Computed values

Task: estimate the HSE06 result for the (100) surface of Ni2ZrGe2 (P4/nmm) (5.7 Å film).
Answer: work function Φ 4.26 eV